Simulation summary

r²SCAN molecular dynamics predicts that one impact of a neutral 25 eV Cl atom on bare monoclinic HfO2(-111) (incident along the normal, aimed at a point 0.1 Å from the highest Hf atom, on a line that passes 1.69 Å from O at the top and 0.10 Å from Hf 0.9 Å below the top, slab at 0 K) (remark: not checked against measurements; one trajectory, not a mean) has a final count N$_{broken}$ of broken slab bonds of 0.00.
r²SCAN molecular dynamics predicts that one impact of a neutral 25 eV He atom on NH$_2$- and NH-terminated a-Si$_3$N$_4$ (rearranged structure) (incident along the normal, on a line that passes 1.12 Å from N 4.2 Å below the top and 0.41 Å from Si 5.2 Å below the top, slab at 0 K) (remark: not checked against measurements; the pseudopotentials make the closest collision's repulsion too low; one trajectory, not a mean; a learned potential made the glass) has a final count N$_{broken}$ of broken slab bonds of 0.00.